Al₃InP₂As₂ (Cmm2) was studied in DD-RSH-CAM, where its computed band gap equals 2.0 eV.
BiCaPO₆ (P312) was studied in HSE06, where its volume per atom equals 12 A^3/atom.
Within HSEsol, Mn₄Sr₂Si₃Ge (Amm2) (external pressure of 8 GPa) is found to have a near-Fermi-level density of states (DOS, window half-width ≈ 0.2 eV) of 0.394 states/eV per atom, a spin polarization near the Fermi level of 5.00 % and a maximum local spin moment of 3.403 Bohr magnetons.
Within SCAN, Sn₄Pd₃ (C2/m) is found to have a near-Fermi-level density of states (DOS, window half-width ≈ 0.2 eV) of 0.338 states/eV per atom.
Within r²SCAN+D3(BJ), HgCl₂ (mercuric chloride) (Cmc2₁) (remark: doubtful) is found to have a mh* (harmonic average over directions) of 2.909 m_e.
FeCoGa (P63/mmc) was studied in WC, where its magnetic moment per atom equals 1.0 μB/atom.
1T-palladium diselenide ([0001]–[11̄00] shear strain: +1.2%) was studied in PET-OMAD-S (machine-learned potential) (remark: doubtful: it relaxed to a cell whose proportions differ from the given one's by over 8%), where its strain energy per atom equals 0.127 meV atom⁻¹ and its tangential stress equals 0.195 GPa.
Cd₃MgO₄ (Pmmm) was studied in r2SCAN, where its volume per atom equals 12 A^3/atom.
Within PET-OMat-S (machine-learned potential), Ag₂SrGeSi (I4mm) is found to have a lowest zone-center optical phonon frequency (negative if imaginary) of 78.86 1/cm.
In the lab, SrCl2 (fluorite, Fm-3m) shows a bulk modulus of 32.83 GPa (300 K, isothermal, from single-crystal constants, pulse ultrasonic elastic constants). SrCl₂ (strontium chloride) (R3̄m) was studied in LDA (remark: doubtful: it relaxed to a cell whose proportions differ from the given one's by over 8%), where its bulk modulus B0 equals 27 GPa.
Ca₄P₂ClI (R3̄m) was studied in SCAN+rVV10, where its computed band gap equals 1.9 eV.
Within PET-OMAD-S (machine-learned potential), W₃V₅ (P4/mmm) is found to have an arithmetic mean of the Voigt and Reuss shear moduli of 41.53 GPa, a Hill-averaged Young's modulus of 117.0 GPa, a C11 of 303.6 GPa, a C12 of 164.8 GPa, a C13 of 166.5 GPa and a C33 of 303.9 GPa.
W3Co2Al3 (P-62m) (+2.4% biaxial strain in the (11-20) plane, other dimensions held) was studied in SOGGA, where its computed band gap equals 0.0 eV.
CuHgTa (P4/nmm) was studied in r2SCAN, where its computed band gap equals 0.0 eV.
In₁₂Mn (Im3̄) was studied in r2SCAN, where its volume per atom equals 25 A^3/atom.
Mo₂S₃ (molybdenum sesquisulfide) (P2₁/m) (ε = +1.5% along [010], all other strain components zero) was studied in mBEEF, where its near-Fermi-level density of states (DOS, window half-width ≈ 0.2 eV) equals 0.408 states/eV per atom.